First-principles data

* monoclinic Cs₂AgCuO₂ [C2/m, #12], (010) surface plane, 11.8 Å slab: PBE electron affinity 1.53 eV